GaN, defect pair of Cd incorporated on the Ga sublattice and Ge incorporated on the Ga sublattice, charge 0, atom: Cd with 4 N at 2.17 to 2.22 Å, part of the defect
functional: r2SCAN ΔSCF
remark: such values missed their lab check, which had only other elements
ΔE_B(Cd 3d) relative to Cd_Ga (q = -1): 0.47 eV
initial-state Cd 3d binding-energy shift with respect to the Cd_Ga defect with charge -1: 0.47 eV
final-state component of the Cd 3d CLS (vs. Cd_Ga with q = -1): 0.00 eV